Simulation summary

formula & symmetry & measured & theory & result \\
\hline
BiRhS & P2$_1$3, no. 198 & - & r²SCAN & max. phonon frequency 313 cm^-1; phonon band center 186 cm^-1; Θ$_D$ from the first moment of the phonon DOS 357 K; width of the largest phonon bandgap 58 cm^-1; zero-point energy correction 34.6 meV/atom; constant-volume specific heat (Cv, 298 K) 0.201 J/(g K) \\
SmCrTeO$_6$ & P-31c, no. 163 & - & r²SCAN+U & max. phonon frequency 741 cm^-1; phonon band center 390 cm^-1; Θ$_D$ from the first moment of the phonon DOS 749 K; width of the largest phonon bandgap 68 cm^-1; zero-point energy correction 72.6 meV/atom; constant-volume specific heat (Cv, 298 K) 0.385 J/(g K) \\
orthorhombic Gd$_2$Mo$_3$O$_{12}$ & - & - & r²SCAN & max. phonon frequency 999 cm^-1; highest zone-centre LO frequency 997 cm^-1; phonon band center 368 cm^-1; Θ$_D$ from the first moment of the phonon DOS 705 K; width of the largest phonon bandgap 335 cm^-1; zero-point energy correction 68.4 meV/atom \\
inverse spinel NiAl$_2$O$_4$ & P4$_1$22, no. 91 & - & r²SCAN+U & max. phonon frequency 838 cm^-1; highest zone-centre LO frequency 837 cm^-1; phonon band center 456 cm^-1; Θ$_D$ from the first moment of the phonon DOS 874 K; width of the largest phonon bandgap 0 cm^-1; zero-point energy correction 84.8 meV/atom \\
CeHf$_3$O$_8$ & P1, no. 1 & - & r²SCAN & max. phonon frequency 750 cm^-1; highest zone-centre LO frequency 750 cm^-1; phonon band center 344 cm^-1; Θ$_D$ from the first moment of the phonon DOS 661 K; width of the largest phonon bandgap 0 cm^-1; zero-point energy correction 64.1 meV/atom \\
Cr$_3$Se$_3$S & Cm, no. 8 & - & r²SCAN & max. phonon frequency 320 cm^-1; phonon band center 186 cm^-1; Θ$_D$ from the first moment of the phonon DOS 356 K; width of the largest phonon bandgap 8 cm^-1; zero-point energy correction 34.5 meV/atom; constant-volume specific heat (Cv, 298 K) 0.382 J/(g K) \\
Pb$_2$Ti$_3$O$_8$ & C2/m, no. 12 & - & r²SCAN+rVV10 & max. phonon frequency 713 cm^-1; highest zone-centre LO frequency 713 cm^-1; phonon band center 332 cm^-1; Θ$_D$ from the first moment of the phonon DOS 637 K; width of the largest phonon bandgap 0 cm^-1; zero-point energy correction 61.7 meV/atom \\
GeVO$_4$ & Cmmm, no. 65 & - & r²SCAN+U & max. phonon frequency 845 cm^-1; phonon band center 429 cm^-1; Θ$_D$ from the first moment of the phonon DOS 824 K; width of the largest phonon bandgap 0 cm^-1; zero-point energy correction 79.8 meV/atom; constant-volume specific heat (Cv, 298 K) 0.558 J/(g K) \\
Zr$_3$Te & I-4, no. 82 & - & r²SCAN & max. phonon frequency 224 cm^-1; phonon band center 144 cm^-1; Θ$_D$ from the first moment of the phonon DOS 277 K; width of the largest phonon bandgap 6 cm^-1; zero-point energy correction 26.8 meV/atom; constant-volume specific heat (Cv, 298 K) 0.238 J/(g K) \\
SrPt(BO3)2 & R-3 & - & r²SCAN & max. phonon frequency 1353 cm^-1; highest zone-centre LO frequency 1351 cm^-1; phonon band center 527 cm^-1; Θ$_D$ from the first moment of the phonon DOS 1011 K; width of the largest phonon bandgap 243 cm^-1; zero-point energy correction 98.1 meV/atom \\
V$_3$GaC$_2$ & P6$_3$/mmc, no. 194 & - & r²SCAN & max. phonon frequency 729 cm^-1; phonon band center 382 cm^-1; Θ$_D$ from the first moment of the phonon DOS 733 K; width of the largest phonon bandgap 218 cm^-1; zero-point energy correction 71.0 meV/atom; constant-volume specific heat (Cv, 298 K) 0.451 J/(g K) \\
ordered Bi$_2$Te$_{1.5}$Se$_{1.5}$ & R3m, no. 160 & - & r²SCAN+rVV10 & max. phonon frequency 167 cm^-1; highest zone-centre LO frequency 167 cm^-1; phonon band center 92 cm^-1; Θ$_D$ from the first moment of the phonon DOS 177 K; width of the largest phonon bandgap 0 cm^-1; zero-point energy correction 17.2 meV/atom \\
Ca2TiSn2O8 & C2/m & - & r²SCAN & max. phonon frequency 689 cm^-1; highest zone-centre LO frequency 689 cm^-1; phonon band center 353 cm^-1; Θ$_D$ from the first moment of the phonon DOS 676 K; width of the largest phonon bandgap 0 cm^-1; zero-point energy correction 65.6 meV/atom \\
CsNdS$_2$ & P6$_3$/mmc, no. 194 & - & r²SCAN+rVV10 & max. phonon frequency 283 cm^-1; highest zone-centre LO frequency 283 cm^-1; phonon band center 147 cm^-1; Θ$_D$ from the first moment of the phonon DOS 282 K; width of the largest phonon bandgap 22 cm^-1; zero-point energy correction 27.3 meV/atom \\
C4H9Li2MoNO9 & C2/m & - & r²SCAN+U+rVV10 & max. phonon frequency 3665 cm^-1; highest zone-centre LO frequency 3664 cm^-1 \\
AuGaCr$_4$S$_8$ & F-43m, no. 216 & - & r²SCAN & max. phonon frequency 409 cm^-1; phonon band center 243 cm^-1; Θ$_D$ from the first moment of the phonon DOS 466 K; width of the largest phonon bandgap 0 cm^-1; zero-point energy correction 45.2 meV/atom; constant-volume specific heat (Cv, 298 K) 0.420 J/(g K) \\
Ca(OH)Cl & P6$_3$mc, no. 186 & - & r²SCAN & max. phonon frequency 3754 cm^-1; highest zone-centre LO frequency 3754 cm^-1; phonon band center 588 cm^-1; Θ$_D$ from the first moment of the phonon DOS 1127 K; width of the largest phonon bandgap 3007 cm^-1; zero-point energy correction 109.3 meV/atom \\
ZnMnCr$_4$S$_8$ & F-43m, no. 216 & - & r²SCAN & max. phonon frequency 392 cm^-1; phonon band center 248 cm^-1; Θ$_D$ from the first moment of the phonon DOS 475 K; width of the largest phonon bandgap 0 cm^-1; zero-point energy correction 46.1 meV/atom; constant-volume specific heat (Cv, 298 K) 0.525 J/(g K) \\
Zr$_2$FeNiSb$_2$ & I-42d, no. 122 & - & r²SCAN & max. phonon frequency 300 cm^-1; highest zone-centre LO frequency 300 cm^-1; phonon band center 183 cm^-1; Θ$_D$ from the first moment of the phonon DOS 351 K; width of the largest phonon bandgap 0 cm^-1; zero-point energy correction 34.0 meV/atom \\
Y$_5$Si$_3$ & P6$_3$/mcm, no. 193 & Debye temperature 348 K (calorimetric, low-temperature specific heat) & r²SCAN & max. phonon frequency 289 cm^-1; phonon band center 169 cm^-1; Θ$_D$ from the first moment of the phonon DOS 324 K; width of the largest phonon bandgap 50 cm^-1; zero-point energy correction 31.4 meV/atom; constant-volume specific heat (Cv, 298 K) 0.354 J/(g K) \\
orthorhombic inverse perovskite Ca$_3$GeO & Pnma, no. 62 & - & r²SCAN & max. phonon frequency 429 cm^-1; highest zone-centre LO frequency 429 cm^-1; phonon band center 204 cm^-1; Θ$_D$ from the first moment of the phonon DOS 392 K; width of the largest phonon bandgap 0 cm^-1; zero-point energy correction 38.0 meV/atom \\
CaGa2S4 & Fddd & - & r²SCAN & max. phonon frequency 412 cm^-1; phonon band center 217 cm^-1; Θ$_D$ from the first moment of the phonon DOS 416 K; width of the largest phonon bandgap 34 cm^-1; zero-point energy correction 40.3 meV/atom; constant-volume specific heat (Cv, 298 K) 0.510 J/(g K) \\
ZnGaVO$_4$ & C2/m, no. 12 & - & r²SCAN+U & max. phonon frequency 695 cm^-1; phonon band center 368 cm^-1; Θ$_D$ from the first moment of the phonon DOS 707 K; width of the largest phonon bandgap 0 cm^-1; zero-point energy correction 68.5 meV/atom; constant-volume specific heat (Cv, 298 K) 0.528 J/(g K) \\
BaMg$_2$Ge$_2$ & I4/mmm, no. 139 & - & r²SCAN & max. phonon frequency 273 cm^-1; phonon band center 156 cm^-1; Θ$_D$ from the first moment of the phonon DOS 299 K; width of the largest phonon bandgap 0 cm^-1; zero-point energy correction 28.9 meV/atom; constant-volume specific heat (Cv, 298 K) 0.356 J/(g K) \\